Relaxed structures from a DFT study of a Ge vacancy near the interface of pseudomorphic Ge on Si(001)

They can include metastable forms and reference structures, such as a clean host or a free molecule. Learned potentials proposed many of the starting structures, and made any amorphous part.

A periodic cell (Ge119Si120, charge +2), relaxed in r2SCAN:
239
Lattice="12.174 0 0 0 12.174 0 0 0 33.8162" pbc="T T T"
Ge 7.906 0.609 0.707
Ge 11.561 1.827 0.707
Ge 3.043 3.044 0.708
Ge 6.696 4.263 0.708
Ge 10.351 5.48 0.708
Ge 1.829 6.696 0.708
Ge 5.477 7.914 0.708
Ge 9.126 9.13 0.707
Ge 0.603 10.347 0.707
Ge 4.253 11.565 0.707
Ge 12.169 0 2.174
Ge 3.647 1.219 2.178
Ge 7.301 2.437 2.177
Ge 10.958 3.655 2.177
Ge 2.439 4.872 2.178
Ge 6.089 6.091 2.177
Ge 9.74 7.308 2.176
Ge 1.216 8.523 2.175
Ge 4.862 9.742 2.174
Ge 8.514 10.957 2.173
Ge 1.819 0.607 3.629
Ge 5.475 1.825 3.629
Ge 9.131 3.045 3.624
Ge 0.615 4.258 3.627
Ge 4.269 5.479 3.632
Ge 7.919 6.696 3.631
Ge 11.569 7.912 3.631
Ge 3.041 9.129 3.632
Ge 6.688 10.349 3.627
Ge 10.341 11.562 3.624
Ge 6.082 0.001 5.101
Ge 9.734 1.217 5.092
Ge 1.215 2.434 5.103
Ge 4.874 3.653 5.104
Ge 8.527 4.87 5.1
Ge 0.009 6.086 5.096
Ge 3.657 7.306 5.101
Ge 7.302 8.527 5.094
Ge 10.955 9.742 5.097
Ge 2.427 10.957 5.1
Ge 11.557 1.82 6.549
Ge 10.359 5.471 6.548
Ge 9.129 9.134 6.55
Ge 7.914 0.608 6.551
Ge 3.045 3.042 6.553
Ge 6.704 4.256 6.557
Ge 1.832 6.694 6.555
Ge 5.487 7.912 6.557
Ge 0.603 10.349 6.561
Ge 4.255 11.561 6.554
Ge 12.161 0.003 8.033
Ge 3.647 1.215 8.027
Ge 7.309 2.429 8.034
Ge 10.949 3.642 8.026
Ge 2.438 4.869 8.028
Ge 6.098 6.086 8.026
Ge 9.746 7.305 8.004
Ge 1.22 8.522 8.025
Ge 4.873 9.74 8.025
Ge 8.53 10.963 8.024
Ge 1.819 0.619 9.483
Ge 5.48 1.809 9.479
Ge 9.13 3.035 9.498
Ge 0.603 4.25 9.47
Ge 4.267 5.479 9.476
Ge 7.936 6.688 9.47
Ge 11.558 7.917 9.47
Ge 3.05 9.125 9.48
Ge 6.708 10.353 9.476
Ge 10.349 11.565 9.505
Ge 4.875 3.644 10.937
Ge 12.145 6.078 10.921
Ge 7.348 8.528 10.921
Ge 2.427 10.959 10.936
Ge 9.735 1.215 10.984
Ge 1.214 2.444 10.963
Ge 8.52 4.874 10.963
Ge 3.663 7.303 10.95
Ge 10.967 9.728 10.965
Ge 6.083 12.162 10.962
Ge 7.9 0.605 12.434
Ge 11.578 1.821 12.434
Ge 3.059 3.047 12.405
Ge 6.675 4.27 12.406
Ge 10.344 5.478 12.422
Ge 1.794 6.673 12.356
Ge 5.525 7.933 12.362
Ge 9.145 9.126 12.429
Ge 0.637 10.33 12.415
Ge 4.246 11.56 12.405
Ge 3.647 1.215 13.874
Ge 7.298 2.462 13.879
Ge 10.987 3.665 13.894
Ge 2.477 4.905 13.854
Ge 6.06 6.118 13.857
Ge 9.745 7.301 13.906
Ge 1.255 8.482 13.859
Ge 4.829 9.702 13.853
Ge 8.491 10.938 13.896
Ge 0.001 12.139 13.881
Ge 1.877 0.453 15.329
Ge 5.427 1.978 15.327
Ge 9.141 3.067 15.331
Ge 0.685 4.239 15.329
Ge 4.118 5.94 15.335
Ge 7.867 6.735 15.337
Ge 11.619 7.87 15.339
Ge 3.195 8.665 15.339
Ge 6.622 10.367 15.331
Ge 10.339 11.536 15.334
Ge 6.024 0.076 16.772
Ge 9.736 1.215 16.777
Ge 1.277 2.355 16.772
Ge 4.82 3.927 16.751
Ge 8.6 4.931 16.785
Ge 0.299 6.135 16.828
Ge 7.012 8.47 16.827
Ge 10.881 9.672 16.787
Ge 2.482 10.679 16.752
Si 7.89 0.616 18.167
Si 11.588 1.815 18.166
Si 3.074 3.085 18.173
Si 6.72 4.326 18.172
Si 10.497 5.527 18.164
Si 2.285 6.837 18.213
Si 5.023 7.772 18.209
Si 8.984 9.08 18.165
Si 0.586 10.278 18.174
Si 4.228 11.526 18.174
Si 3.649 1.218 19.504
Si 7.292 2.455 19.506
Si 10.987 3.66 19.513
Si 9.738 7.303 19.519
Si 4.824 9.71 19.549
Si 8.488 10.945 19.514
Si 0.009 12.15 19.506
Si 2.475 4.899 19.551
Si 6.043 6.107 19.55
Si 1.257 8.499 19.553
Si 1.823 0.621 20.878
Si 5.479 1.815 20.878
Si 9.134 3.056 20.86
Si 0.62 4.286 20.886
Si 7.906 6.702 20.88
Si 11.57 7.906 20.882
Si 6.681 10.322 20.885
Si 10.343 11.552 20.86
Si 4.279 5.439 20.951
Si 3.023 9.169 20.951
Si 9.737 1.217 22.218
Si 1.219 2.447 22.239
Si 8.512 4.866 22.236
Si 10.961 9.742 22.237
Si 6.08 12.162 22.238
Si 4.876 3.615 22.282
Si 12.163 6.09 22.255
Si 3.65 7.304 22.261
Si 7.31 8.518 22.254
Si 2.423 10.994 22.282
Si 7.915 0.604 23.59
Si 11.559 1.832 23.591
Si 3.037 3.033 23.622
Si 6.705 4.247 23.618
Si 10.335 5.478 23.606
Si 1.82 6.7 23.615
Si 5.48 7.91 23.615
Si 9.139 9.132 23.606
Si 0.595 10.363 23.618
Si 4.264 11.577 23.622
Si 12.16 0.013 24.971
Si 3.648 1.218 24.987
Si 7.311 2.423 24.97
Si 10.949 3.65 24.962
Si 2.428 4.87 24.97
Si 6.087 6.081 24.969
Si 9.735 7.305 24.968
Si 1.21 8.529 24.97
Si 4.869 9.741 24.971
Si 8.522 10.96 24.962
Si 1.817 0.608 26.334
Si 5.481 1.828 26.333
Si 9.132 3.039 26.331
Si 0.602 4.26 26.326
Si 4.258 5.478 26.328
Si 7.911 6.696 26.329
Si 11.561 7.915 26.329
Si 3.04 9.133 26.328
Si 6.696 10.351 26.326
Si 10.34 11.572 26.331
Si 6.084 0.001 27.69
Si 9.735 1.219 27.696
Si 1.211 2.437 27.69
Si 4.869 3.655 27.69
Si 8.52 4.869 27.687
Si 12.169 6.087 27.687
Si 3.648 7.306 27.686
Si 7.301 8.524 27.687
Si 10.95 9.742 27.687
Si 2.427 10.957 27.691
Si 3.041 3.045 29.047
Si 6.695 4.264 29.049
Si 10.345 5.479 29.047
Si 1.823 6.696 29.045
Si 5.475 7.915 29.045
Si 9.126 9.133 29.047
Si 0.602 10.348 29.049
Si 4.256 11.567 29.047
Si 7.908 0.611 29.052
Si 11.562 1.827 29.052
Si 12.169 0.001 30.41
Si 3.647 1.22 30.407
Si 7.3 2.438 30.41
Si 10.953 3.655 30.41
Si 2.433 4.872 30.407
Si 6.085 6.091 30.407
Si 9.736 7.306 30.406
Si 1.213 8.522 30.406
Si 4.864 9.741 30.406
Si 8.516 10.958 30.409
Si 1.822 0.609 31.768
Si 5.473 1.828 31.768
Si 9.128 3.046 31.769
Si 0.609 4.263 31.768
Si 4.261 5.48 31.766
Si 7.912 6.698 31.767
Si 11.563 7.913 31.767
Si 3.039 9.131 31.766
Si 6.689 10.348 31.767
Si 10.342 11.565 31.768
Si 6.08 0.002 33.123
Si 9.734 1.219 33.125
Si 1.215 2.437 33.125
Si 4.867 3.656 33.124
Si 8.521 4.874 33.125
Si 0 6.09 33.123
Si 3.65 7.307 33.122
Si 7.3 8.524 33.122
Si 10.952 9.739 33.123
Si 2.429 10.957 33.122

A periodic cell (Ge119Si120, charge -1, net moment 1 μB), relaxed in r2SCAN:
239
Lattice="12.174 0 0 0 12.174 0 0 0 33.8162" pbc="T T T"
Ge 7.913 0.606 0.715
Ge 11.566 1.823 0.715
Ge 3.044 3.041 0.716
Ge 6.695 4.26 0.716
Ge 10.348 5.476 0.716
Ge 1.827 6.692 0.716
Ge 5.478 7.911 0.717
Ge 9.131 9.127 0.716
Ge 0.61 10.344 0.716
Ge 4.261 11.562 0.716
Ge 3.653 1.215 2.181
Ge 7.303 2.433 2.18
Ge 10.957 3.65 2.18
Ge 2.436 4.867 2.182
Ge 6.087 6.086 2.182
Ge 9.739 7.302 2.181
Ge 1.218 8.518 2.182
Ge 4.868 9.737 2.182
Ge 8.521 10.954 2.179
Ge 0.001 12.171 2.18
Ge 1.827 0.606 3.639
Ge 5.478 1.824 3.64
Ge 9.13 3.042 3.636
Ge 0.609 4.257 3.638
Ge 4.262 5.477 3.641
Ge 7.914 6.694 3.64
Ge 11.565 7.909 3.64
Ge 3.043 9.127 3.641
Ge 6.695 10.347 3.638
Ge 10.349 11.562 3.636
Ge 9.739 1.215 5.094
Ge 1.217 2.432 5.101
Ge 4.87 3.65 5.102
Ge 8.521 4.866 5.1
Ge 0.001 6.082 5.1
Ge 3.652 7.302 5.104
Ge 7.304 8.522 5.1
Ge 10.957 9.738 5.1
Ge 2.434 10.954 5.102
Ge 6.088 12.172 5.101
Ge 7.917 0.608 6.557
Ge 11.562 1.823 6.557
Ge 3.043 3.044 6.56
Ge 6.697 4.258 6.563
Ge 10.349 5.472 6.559
Ge 1.824 6.693 6.562
Ge 5.481 7.911 6.562
Ge 9.13 9.132 6.559
Ge 0.607 10.347 6.563
Ge 4.262 11.56 6.56
Ge 12.171 0.002 8.023
Ge 3.652 1.215 8.016
Ge 7.307 2.429 8.023
Ge 10.949 3.643 8.023
Ge 2.431 4.867 8.025
Ge 6.086 6.083 8.023
Ge 9.739 7.302 8.014
Ge 1.218 8.522 8.023
Ge 4.873 9.738 8.025
Ge 8.53 10.961 8.023
Ge 1.824 0.619 9.476
Ge 5.481 1.812 9.477
Ge 9.128 3.036 9.494
Ge 0.599 4.257 9.481
Ge 4.258 5.479 9.482
Ge 7.92 6.69 9.478
Ge 11.559 7.915 9.478
Ge 3.047 9.126 9.483
Ge 6.706 10.348 9.481
Ge 10.351 11.569 9.494
Ge 1.221 2.442 10.95
Ge 4.871 3.639 10.928
Ge 12.159 6.086 10.935
Ge 7.32 8.519 10.935
Ge 2.433 10.966 10.928
Ge 9.739 1.216 10.969
Ge 8.513 4.867 10.951
Ge 3.652 7.302 10.95
Ge 10.966 9.738 10.951
Ge 6.083 12.163 10.95
Ge 7.902 0.6 12.422
Ge 11.576 1.831 12.422
Ge 3.054 3.054 12.404
Ge 6.676 4.265 12.402
Ge 10.339 5.482 12.414
Ge 1.806 6.686 12.394
Ge 5.498 7.919 12.394
Ge 9.14 9.123 12.414
Ge 0.629 10.339 12.402
Ge 4.25 11.551 12.404
Ge 3.652 1.215 13.858
Ge 7.301 2.449 13.867
Ge 10.99 3.674 13.883
Ge 2.524 4.907 13.869
Ge 6.015 6.072 13.869
Ge 9.739 7.303 13.895
Ge 1.292 8.533 13.87
Ge 4.779 9.697 13.869
Ge 8.488 10.932 13.883
Ge 0.003 12.156 13.867
Ge 1.858 0.516 15.325
Ge 5.447 1.915 15.324
Ge 9.143 3.064 15.319
Ge 0.691 4.27 15.314
Ge 7.856 6.711 15.313
Ge 11.623 7.894 15.313
Ge 6.613 10.334 15.313
Ge 10.335 11.541 15.319
Ge 4.136 5.899 15.437
Ge 3.17 8.702 15.441
Ge 4.849 3.842 16.72
Ge 2.455 10.761 16.72
Ge 6.036 0.029 16.764
Ge 9.739 1.215 16.769
Ge 1.267 2.402 16.764
Ge 8.597 4.923 16.776
Ge 0.297 6.163 16.804
Ge 7.006 8.442 16.804
Ge 10.881 9.682 16.775
Si 10.501 5.53 18.144
Si 8.977 9.074 18.144
Si 7.89 0.608 18.158
Si 11.587 1.823 18.158
Si 3.089 3.077 18.164
Si 6.718 4.301 18.161
Si 2.311 6.856 18.168
Si 4.992 7.749 18.167
Si 0.586 10.304 18.161
Si 4.214 11.528 18.164
Si 3.652 1.216 19.502
Si 7.301 2.449 19.504
Si 10.989 3.667 19.504
Si 2.487 4.911 19.52
Si 6.038 6.1 19.523
Si 9.739 7.302 19.503
Si 1.265 8.505 19.524
Si 4.816 9.694 19.52
Si 8.489 10.938 19.503
Si 0.003 12.156 19.503
Si 1.824 0.615 20.872
Si 5.48 1.815 20.872
Si 9.14 3.053 20.855
Si 0.634 4.287 20.863
Si 4.281 5.437 20.935
Si 7.9 6.695 20.858
Si 11.578 7.908 20.858
Si 3.022 9.166 20.936
Si 6.67 10.317 20.863
Si 10.338 11.551 20.855
Si 9.739 1.215 22.215
Si 1.223 2.447 22.227
Si 8.512 4.867 22.224
Si 12.169 6.09 22.236
Si 3.652 7.302 22.248
Si 7.309 8.514 22.236
Si 10.965 9.737 22.224
Si 6.081 12.157 22.227
Si 4.879 3.616 22.274
Si 2.425 10.987 22.274
Si 7.913 0.601 23.583
Si 11.564 1.829 23.583
Si 3.039 3.03 23.614
Si 6.707 4.247 23.61
Si 10.34 5.476 23.591
Si 1.822 6.696 23.603
Si 5.482 7.908 23.603
Si 9.138 9.127 23.591
Si 0.597 10.357 23.61
Si 4.265 11.574 23.614
Si 12.165 0.009 24.964
Si 3.652 1.215 24.98
Si 7.313 2.421 24.964
Si 10.952 3.649 24.953
Si 2.431 4.867 24.963
Si 6.09 6.08 24.962
Si 9.739 7.302 24.957
Si 1.214 8.524 24.962
Si 4.873 9.736 24.963
Si 8.525 10.955 24.953
Si 1.821 0.604 26.329
Si 5.483 1.826 26.329
Si 9.135 3.036 26.324
Si 0.604 4.256 26.32
Si 4.261 5.474 26.322
Si 7.915 6.693 26.322
Si 11.563 7.91 26.322
Si 3.043 9.129 26.322
Si 6.7 10.347 26.32
Si 10.343 11.568 26.324
Si 9.739 1.215 27.691
Si 1.215 2.433 27.686
Si 4.872 3.652 27.687
Si 8.523 4.865 27.682
Si 12.172 6.083 27.683
Si 3.652 7.301 27.683
Si 7.306 8.52 27.683
Si 10.955 9.738 27.682
Si 2.433 10.951 27.687
Si 6.089 12.17 27.686
Si 7.912 0.606 29.05
Si 11.566 1.822 29.05
Si 3.043 3.041 29.045
Si 6.698 4.26 29.047
Si 10.348 5.474 29.046
Si 1.826 6.691 29.044
Si 5.479 7.911 29.044
Si 9.131 9.128 29.046
Si 0.607 10.343 29.047
Si 4.261 11.562 29.045
Si 3.652 1.215 30.407
Si 7.304 2.433 30.409
Si 10.957 3.649 30.409
Si 2.435 4.867 30.407
Si 6.088 6.086 30.407
Si 9.739 7.301 30.407
Si 1.217 8.517 30.407
Si 4.87 9.736 30.407
Si 8.522 10.953 30.409
Si 0.001 12.169 30.409
Si 1.827 0.605 31.77
Si 5.478 1.824 31.77
Si 9.13 3.041 31.771
Si 0.609 4.258 31.77
Si 4.261 5.476 31.769
Si 7.913 6.694 31.77
Si 11.565 7.909 31.77
Si 3.043 9.127 31.769
Si 6.695 10.345 31.77
Si 10.348 11.562 31.771
Si 9.739 1.215 33.127
Si 1.218 2.432 33.127
Si 4.869 3.65 33.127
Si 8.522 4.868 33.127
Si 0.001 6.084 33.128
Si 3.652 7.301 33.127
Si 7.304 8.519 33.128
Si 10.957 9.735 33.127
Si 2.435 10.953 33.127
Si 6.087 12.171 33.127

A periodic cell (Ge119Si120, charge -4), relaxed in r2SCAN:
239
Lattice="12.174 0 0 0 12.174 0 0 0 33.8162" pbc="T T T"
Ge 7.912 0.615 0.716
Ge 11.564 1.831 0.712
Ge 3.043 3.048 0.716
Ge 6.692 4.269 0.712
Ge 10.345 5.487 0.715
Ge 1.825 6.698 0.711
Ge 5.477 7.918 0.716
Ge 9.13 9.137 0.712
Ge 0.608 10.352 0.714
Ge 4.261 11.567 0.714
Ge 12.167 0.003 2.178
Ge 3.648 1.217 2.18
Ge 7.293 2.441 2.179
Ge 10.947 3.655 2.176
Ge 2.428 4.873 2.181
Ge 6.08 6.091 2.184
Ge 9.733 7.313 2.182
Ge 1.209 8.519 2.178
Ge 4.861 9.741 2.184
Ge 8.514 10.958 2.18
Ge 1.82 0.608 3.634
Ge 5.47 1.828 3.641
Ge 9.118 3.054 3.633
Ge 0.597 4.266 3.634
Ge 4.252 5.482 3.641
Ge 7.907 6.706 3.639
Ge 11.559 7.919 3.642
Ge 3.031 9.124 3.637
Ge 6.688 10.35 3.641
Ge 10.34 11.569 3.635
Ge 9.718 1.223 5.087
Ge 1.209 2.436 5.087
Ge 4.854 3.652 5.099
Ge 8.516 4.879 5.097
Ge 12.159 6.086 5.101
Ge 3.638 7.302 5.105
Ge 7.29 8.524 5.106
Ge 10.946 9.746 5.102
Ge 2.412 10.947 5.091
Ge 6.076 12.173 5.1
Ge 11.549 1.832 6.535
Ge 6.686 4.273 6.547
Ge 4.239 11.551 6.543
Ge 7.904 0.605 6.56
Ge 3.023 3.046 6.559
Ge 10.338 5.479 6.571
Ge 1.807 6.692 6.563
Ge 5.462 7.913 6.568
Ge 9.122 9.133 6.561
Ge 0.593 10.354 6.57
Ge 12.137 0.02 8.012
Ge 3.615 1.197 7.996
Ge 7.295 2.446 8
Ge 10.959 3.64 8.018
Ge 2.407 4.865 8.031
Ge 6.064 6.08 8.025
Ge 9.724 7.309 8.029
Ge 1.195 8.518 8.025
Ge 4.844 9.742 8.025
Ge 8.512 10.952 8.029
Ge 5.451 1.818 9.419
Ge 1.777 0.648 9.471
Ge 9.135 3.013 9.463
Ge 0.586 4.262 9.513
Ge 4.229 5.484 9.487
Ge 7.893 6.692 9.478
Ge 11.55 7.908 9.498
Ge 3.014 9.133 9.485
Ge 6.679 10.341 9.478
Ge 10.341 11.551 9.499
Ge 6.079 0.028 10.9
Ge 4.816 3.607 10.896
Ge 8.541 4.845 10.898
Ge 7.254 8.506 10.946
Ge 2.354 10.981 10.903
Ge 9.71 1.194 10.963
Ge 1.213 2.453 10.998
Ge 12.148 6.092 10.981
Ge 3.624 7.311 10.957
Ge 10.962 9.728 10.974
Ge 6.696 4.164 12.266
Ge 4.194 11.652 12.276
Ge 7.879 0.563 12.43
Ge 11.539 1.806 12.428
Ge 10.304 5.479 12.428
Ge 1.801 6.719 12.447
Ge 5.438 7.91 12.431
Ge 9.103 9.11 12.385
Ge 3.039 3.113 12.475
Ge 0.618 10.316 12.463
Ge 6.054 5.918 13.724
Ge 4.68 9.846 13.733
Ge 7.292 2.427 13.848
Ge 3.623 1.22 13.862
Ge 10.967 3.657 13.874
Ge 9.653 7.306 13.89
Ge 8.42 10.869 13.89
Ge 12.116 12.136 13.901
Ge 2.511 4.98 13.971
Ge 1.273 8.519 13.986
Ge 1.802 0.569 15.334
Ge 5.469 1.818 15.32
Ge 9.117 3.074 15.318
Ge 0.622 4.302 15.332
Ge 7.725 6.733 15.276
Ge 11.508 7.894 15.339
Ge 6.513 10.202 15.264
Ge 10.252 11.503 15.345
Ge 4.35 5.715 15.473
Ge 3.201 8.948 15.495
Ge 5.694 7.973 16.157
Ge 6.052 12.099 16.744
Ge 9.701 1.214 16.772
Ge 1.228 2.441 16.77
Ge 4.886 3.7 16.756
Ge 8.519 4.946 16.752
Ge 0.087 6.134 16.831
Ge 10.68 9.627 16.841
Ge 2.363 10.864 16.771
Si 2.142 6.817 17.916
Si 7.872 0.581 18.177
Si 11.557 1.822 18.162
Si 3.068 3.074 18.172
Si 6.728 4.275 18.176
Si 10.374 5.508 18.168
Si 0.478 10.278 18.174
Si 4.213 11.545 18.174
Si 8.731 8.99 18.333
Si 6.32 8.195 18.407
Si 2.463 4.986 19.42
Si 1.281 8.445 19.431
Si 3.66 1.226 19.515
Si 7.316 2.437 19.525
Si 10.973 3.666 19.513
Si 4.97 9.775 19.549
Si 12.167 12.158 19.509
Si 6.206 6.126 19.55
Si 9.753 7.283 19.593
Si 8.499 10.966 19.586
Si 0.667 4.294 20.826
Si 4.292 5.531 20.826
Si 3.08 9.12 20.825
Si 1.834 0.607 20.865
Si 5.486 1.843 20.887
Si 9.155 3.038 20.887
Si 11.638 7.913 20.858
Si 10.363 11.565 20.894
Si 7.98 6.642 20.988
Si 6.701 10.427 20.986
Si 1.237 2.457 22.207
Si 4.888 3.696 22.21
Si 0.028 6.082 22.229
Si 3.677 7.321 22.226
Si 10.994 9.729 22.23
Si 2.469 10.948 22.206
Si 6.097 0.065 22.314
Si 9.761 1.219 22.254
Si 8.567 4.824 22.314
Si 7.33 8.53 22.263
Si 7.943 0.639 23.64
Si 11.598 1.842 23.594
Si 3.064 3.062 23.576
Si 6.702 4.255 23.621
Si 10.4 5.47 23.625
Si 1.852 6.7 23.588
Si 5.494 7.923 23.606
Si 9.166 9.136 23.606
Si 0.643 10.352 23.586
Si 4.259 11.578 23.615
Si 0.027 0.006 24.948
Si 3.657 1.237 24.959
Si 7.319 2.449 24.998
Si 10.993 3.649 24.981
Si 2.456 4.876 24.955
Si 6.102 6.094 24.967
Si 9.766 7.305 24.965
Si 1.239 8.525 24.952
Si 4.884 9.749 24.967
Si 8.546 10.961 24.968
Si 1.839 0.622 26.325
Si 5.485 1.827 26.334
Si 9.154 3.06 26.339
Si 0.64 4.266 26.333
Si 4.277 5.482 26.326
Si 7.933 6.702 26.323
Si 11.59 7.921 26.323
Si 3.058 9.135 26.325
Si 6.713 10.355 26.326
Si 10.374 11.576 26.319
Si 6.096 0.001 27.69
Si 9.754 1.222 27.687
Si 1.233 2.44 27.695
Si 4.881 3.656 27.69
Si 8.539 4.882 27.695
Si 0.017 6.094 27.687
Si 3.664 7.308 27.685
Si 7.318 8.526 27.684
Si 10.974 9.747 27.683
Si 2.448 10.963 27.682
Si 7.924 0.615 29.045
Si 11.576 1.834 29.05
Si 6.708 4.267 29.047
Si 1.839 6.702 29.049
Si 5.49 7.918 29.044
Si 9.144 9.139 29.042
Si 0.622 10.357 29.046
Si 4.27 11.568 29.049
Si 3.057 3.048 29.054
Si 10.364 5.49 29.051
Si 0.007 0.006 30.41
Si 3.66 1.219 30.412
Si 7.311 2.439 30.41
Si 10.962 3.658 30.409
Si 2.441 4.875 30.412
Si 6.093 6.091 30.408
Si 9.747 7.314 30.409
Si 1.225 8.528 30.408
Si 4.876 9.74 30.409
Si 8.528 10.961 30.406
Si 1.832 0.614 31.774
Si 5.484 1.831 31.774
Si 9.135 3.05 31.772
Si 0.613 4.266 31.773
Si 4.266 5.485 31.773
Si 7.918 6.703 31.77
Si 11.572 7.922 31.771
Si 3.049 9.135 31.773
Si 6.701 10.353 31.771
Si 10.352 11.572 31.77
Si 6.089 0.002 33.126
Si 9.739 1.221 33.126
Si 1.219 2.438 33.126
Si 4.869 3.656 33.125
Si 8.521 4.876 33.125
Si 12.173 6.091 33.125
Si 3.654 7.308 33.126
Si 7.304 8.525 33.126
Si 10.958 9.745 33.125
Si 2.436 10.959 33.127
